First-principles data

| Compound | Space group | System | Functional | Remark | Result |
|---|---|---|---|---|---|
| B2 ScCd | Pm-3m | r2SCAN structure | LAK + Boltzmann transport with a constant mean free path | the same calculation in r2SCAN missed its lab check | apparent charge-carrier density from the modulus of the mean Hall constant at 295 K 4.30 ×10²² cm⁻³; Hall mobility at 295 K divided by the mean free path in nm 1.22 cm²/Vs |
| boundary in a bicrystal of MnP-type NiSi twinned on (110) | - | - | PBEsol + Landauer transport | the same calculation in r2SCAN missed its lab check on pure metals' clean boundaries | specific resistance (resistance × area) 1.15 fΩ m²; average reflection probability R 41.4 %; ballistic Landauer conductance per unit area 0.3612 ×10¹⁵ S/m² |
| amorphous In-Ga-Zn oxide (In:Ga:Zn = 4:2:3) | - | Zn atom (bonded to 5 O at 1.97 to 2.50 Å), defect-free, quenched sample 6 | LAK on r2SCAN geometries | such values missed their lab check; a learned potential made the glass | nuclear quadrupole coupling constant C_Q of ⁶⁷Zn 32.0 MHz |
| Rh(111) with adsorbed BH2OC(CF3)(CHC(CF3)(O)) | - | - | rev-vdW-DF2 | a bond is so stretched that an adsorbate may be little more than its pieces; some starts fell apart, so it may be short-lived | ΔZPE of adsorption -0.22 eV; net charge of the adsorbed species by Bader analysis -0.73 e; work-function difference between the surface with and without the adsorbate, one adsorbate per 1.57 nm² 0.23 eV; highest harmonic wavenumber of the adsorbate 3003 1/cm |
| wurtzite ZnO | - | N_i defect, charge +1, Cs symmetry, local vibrational mode: the highest of 2, mainly a stretch of O-N | RPBE at r2SCAN's lattice | its lab check passed, but had no case like this | harmonic vibrational frequency 1381 1/cm |
| insertion WOCl4(g) + SiH2(g) → WO(SiH2Cl)Cl3(g) | - | - | collision theory for hard spheres 5 Å across | not checked against measurements; no saddle was found, and the real rate may be far lower; may be far slower at low pressure | decadic logarithm of an upper limit on the reaction rate constant in cm³ per molecule per second at 100 °C in the high-pressure limit -9.4; decadic logarithm of an upper limit on the reaction rate constant in cm³ per molecule per second at 200 °C in the high-pressure limit -9.3; decadic logarithm of an upper limit on the reaction rate constant in cm³ per molecule per second at 300 °C in the high-pressure limit -9.3; decadic logarithm of an upper limit on the reaction rate constant in cm³ per molecule per second at 400 °C in the high-pressure limit -9.2 |
| amorphous Si3N4 with 4.3×10¹⁴ cm⁻² NH2 and 4.3×10¹⁴ cm⁻² NH | - | reaction [C2F3O2]* + HfCp(NMe2)3 → NMe2* + [C2F3O2]Hf(C5H5)(NMe2)2 (HfCp(NMe2)3 = (cyclopentadienyl)tris(dimethylamido)hafnium) at a full inhibitor layer of CF3COOH (bound by CF3COOH + NH2* → C2O2F3* + NH3; 3.4 per nm²), 1.16 nm² cell | optB88-vdW//r2SCAN+rVV10 | not checked against measurements; its edge-sharing tetrahedra may be unusually reactive; one patch of a glass that a learned potential made; the slab has a lower form | adsorbed-product state energy with respect to the isolated reactants -1.61 eV; overall energy change of reaction from isolated reactants to isolated products -0.83 eV |
| fragmentation of adsorbed SiI3OH into SiI3 and OH adspecies on Si-terminated Mo3Si(110) | - | - | r2SCAN+rVV10//rev-vdW-DF2 | not checked against measurements | energy of reaction with all species adsorbed separately 0.09 eV |
| vacant O site with NH introduced, near the interface of amorphous SiO2 on amorphous InGaZnO4 | - | 3.3 Å into the amorphous InGaZnO4 from interface 1 | HSE | one site in one model; includes a wider rearrangement of the stack; a lower structure may be missing; the passivant doesn't stay bonded at the defect; an unsure charge correction; not checked against measurements | passivation reaction energy (exothermic negative), chemical potentials from N2 and H2 molecules, Fermi level at midgap of amorphous InGaZnO4 1.45 eV; reaction energy of defect + NH3 → passivated defect + H2 (negative if exothermic), Fermi level at mid-gap of amorphous InGaZnO4 2.56 eV |
| breakdown of surface-bound SiH3SiH2 to adsorbed SiH3 and SiH2 fragments on (010)-oriented ScSi (Sc/Si surface termination, unit cell edges c < a < b) | - | - | rev-vdW-DF2 | not checked against measurements; the program warned about an electronic state | energy of reaction with all species adsorbed separately -0.04 eV |
| InGaZnO4 (R3m) with Al on 6.25% of the In sites (7.7×10²⁰ cm⁻³) | - | crystal with Ga and Zn in separate layers, periodic array of neutral dopants, at the undoped r2SCAN lattice, no spin-orbit coupling | LAK on r2SCAN geometries | the same calculation in HSE06 missed its lab check | theoretical Δ(E_C − E_V) on doping for the host-like band edges 0.001 eV |
| germanium (100) surface, 2×1 dimer reconstruction, with one hydrogen atom on each dimer atom | - | reaction Ge-H* + SiMe3(NMe2) → Ge-NMe2* + SiHMe3 (SiMe3(NMe2) = (dimethylamino)trimethylsilane), 1.28 nm² cell, gas at 10 Pa | transition-state theory on optB88-vdW//r2SCAN+rVV10 | r2SCAN+rVV10 missed its lab check on sticking probabilities; with estimated vibrations | common logarithm of the forward reaction rate coefficient (per second, from the adsorbed state) at 250 °C -4.5 |